With HSE06, as a correction to r2SCAN+rVV10, we obtain for the (011) surface of MnSnO4 [P21/c] an E_vac − E_VBM (HSE06) of 8.65 eV and an EA (HSE06, most stable surface) of 6.03 eV.
Calculations on a (10-14) slab of trigonal Hf₂PbGe₉O₂₄ [P-31m] with HSE06, as a correction to r2SCAN yield an E_vac − E_VBM (HSE06) of 9.03 eV and an EA (HSE06) of 5.98 eV.
With HSE06, as a correction to r2SCAN+rVV10, we obtain for a (10-10) slab of wurtzite beryllium selenide (against: CdTe) an E_vac − E_VBM (HSE06) of 6.38 eV and an EA (HSE06) of 2.26 eV.
Calculations on the (0001) surface of Ag2Hg2PdF18 [P-3] with HSE06, as a correction to r2SCAN yield an E_vac − E_VBM (HSE06) of 11.58 eV and an EA (HSE06) of 8.80 eV.
Calculations on a (100) slab of tetragonal MgKAs [P4/nmm] (atoms: as cut) with HSE06, as a correction to r2SCAN+rVV10 yield an E_vac − E_VBM (HSE06) of 4.28 eV and an EA (HSE06) of 1.98 eV.
With HSE06, as a correction to r2SCAN+rVV10, we obtain for the (110) surface of NaCdIn2(PO4)3 [C2/c] an E_vac − E_VBM (HSE06) of 8.36 eV and an EA (HSE06) of 3.19 eV.
With HSE06, as a correction to r2SCAN+U+rVV10, we obtain for a (0001) slab of trigonal Re₂Ni₄O₁₁ [P321] an E_vac − E_VBM (HSE06) of 7.31 eV and an EA (HSE06, most stable surface) of 4.68 eV.
With HSE06, as a correction to r2SCAN+rVV10, we obtain for a (110) slab of orthorhombic Al₃GaGe₄As₄O₂₄ [Cmm2] an E_vac − E_VBM (HSE06) of 9.54 eV and an EA (HSE06, most stable surface) of 5.76 eV.
With HSE06, as a correction to r2SCAN+rVV10, we obtain for a (100) slab of monoclinic TiBiLiO₄ [P2₁/c] (against: CdTe) an E_vac − E_VBM (HSE06) of 5.09 eV and an EA (HSE06) of 1.50 eV.
With HSE06, as a correction to r2SCAN+rVV10, we obtain for a (0001) slab of trigonal Sn₃GeS₈ [P-3m1] an E_vac − E_VBM (HSE06) of 7.24 eV and an EA (HSE06) of 5.28 eV.
Calculations on a (201) slab of monoclinic Cs₂SiTe₃ [C2/m] with HSE06, as a correction to r2SCAN+rVV10 (remark: about 0.7 eV more on a face of like energy) yield an E_vac − E_VBM (HSE06) of 3.88 eV and an EA (HSE06, most stable surface) of 2.03 eV.
Calculations on a (010) slab of orthorhombic CaNa₂TeBr₂ [Ibam] (against: InP) with HSE06, as a correction to r2SCAN (remark: from the mean of two faces 0.6 eV apart) yield an E_vac − E_VBM (HSE06) of 5.13 eV and an EA (HSE06) of 1.69 eV.
With HSE06, as a correction to r2SCAN+rVV10, we obtain for a (110) slab of tetragonal CaCs₂SiTe₄ [I-42m] (remark: about 2.1 eV more on a face of like energy) an E_vac − E_VBM (HSE06) of 3.73 eV and an EA (HSE06, most stable surface) of 1.27 eV.
Calculations on a (100) slab of monoclinic MnGeF₈ [C2/m] with HSE06, as a correction to r2SCAN+rVV10 yield an E_vac − E_VBM (HSE06) of 11.69 eV and an EA (HSE06, most stable surface) of 7.89 eV.
With HSE06, as a correction to r2SCAN, we obtain for a (11-20) slab of LiNbO3-type magnesium metastannate (against: InP) an E_vac − E_VBM (HSE06) of 9.05 eV and an EA (HSE06) of 4.91 eV.
Calculations on a (001) slab of triclinic Bi₅HfO₁₉N₄F [P1] with HSE06, as a correction to r2SCAN+rVV10 (remark: from the mean of two unlike faces) yield an E_vac − E_VBM (HSE06) of 8.80 eV and an EA (HSE06, most stable surface) of 5.24 eV.
With HSE06, as a correction to r2SCAN, we obtain for a (100) slab of olivine-type Mg₂GeS₄ (against: water) an E_vac − E_VBM (HSE06) of 7.62 eV and an EA (HSE06) of 4.13 eV.
With HSE06, as a correction to r2SCAN+rVV10, we obtain for a (001) slab of monoclinic TcZnO₃F₃ [P2₁] (remark: about 0.9 eV more on a face of like energy) an E_vac − E_VBM (HSE06) of 9.72 eV and an EA (HSE06, most stable surface) of 5.89 eV.
Calculations on a (001) slab of tetragonal Cu₂Li₂Cs₂Te₃ [I-4m2] (atoms: as cut) with HSE06, as a correction to r2SCAN+rVV10 yield an E_vac − E_VBM (HSE06) of 1.59 eV and an EA (HSE06) of -0.16 eV.
Calculations on a (001) slab of monoclinic Lu₂AgO₄H [P2₁/m] (against: InP) with HSE06, as a correction to r2SCAN yield an E_vac − E_VBM (HSE06) of 5.80 eV and an EA (HSE06) of 1.70 eV.
With HSE06, as a correction to r2SCAN+rVV10, we obtain for a (001) slab of tetragonal LiUO₂(AsO₄)·4H₂O [P4/n] an E_vac − E_VBM (HSE06) of 8.92 eV.
With HSE06, as a correction to r2SCAN+rVV10, we obtain for the (001) surface of Na2SrTeI2 [P4/nmm] an E_vac − E_VBM (HSE06) of 4.96 eV and an EA (HSE06) of 2.41 eV.
With HSE06, as a correction to r2SCAN, we obtain for the (101) surface of CdMnSn2O7 [Cmcm] (remark: the crystal distorts in a learned potential) an E_vac − E_VBM (HSE06) of 8.01 eV and an EA (HSE06) of 5.41 eV.
Calculations on the (001) surface of RbMo3O9 [C2] (atoms: as cut) with HSE06, as a correction to r2SCAN yield an E_vac − E_VBM (HSE06) of 3.63 eV and an EA (HSE06) of 1.13 eV.